Simulation summary

| compound | space group | system | theory | remark | net magnetic moment of the simulation cell (spin only) [Bohr magnetons] | largest single-site spin moment (m_max) [Bohr magnetons] |
|---|---|---|---|---|---|---|
| AlBAs2 | P-4m2, no. 115 | C(B), 1/8 substitution | HSE06 | doubtful | 0.500 | 0.093 |
| VWMoMn | F-43m, no. 216 | Sb(V), 1/8 substitution | rSCAN | doubtful: the moment doesn't fit the electron count, so bands are partly filled on this k-mesh | 7.111 | 2.802 |
| Sc2PbHfO6 | R3, no. 146 | Cd(Sc) (site 2 of 2), 1/8 substitution | PBEsol | - | 0.926 | 0.144 |
| FeSi2 | Cmce | Br substituting for Fe (site 1 of 2), 6.25% Br | PBEsol | doubtful: the moment doesn't fit the electron count, so bands are partly filled on this k-mesh | 0.851 | 0.270 |